Simulation summary

- N at the Σ5 (310)[001] symmetric tilt grain boundary in fcc Ir, 1.07 solute atoms per nm²: DFT-PBEsol (remark: the same calculation in r2SCAN missed its lab check) strongest-binding-site segregation energy, relative to the most stable site in bulk Ir (negative if bound) -1.68 eV